First-principles data

With r2SCAN on HSE06 geometries, we obtain for a defect pair of substitutional Li on the Ga site and substitutional As on the N site (Li_Ga–As_N) in wurtzite GaN [P6₃mc, hexagonal] (charge +1, spin 1/2, about C1 symmetry, nucleus: Ga with 4 N at 1.90 to 1.97 Å, 3.22 Å from the atom with the most spin) (remark: a lower, rearranged state exists) a ⁶⁹Ga quadrupole coupling constant of -14.1 MHz and a net spin within the atom's Voronoi cell of -0.003 electrons.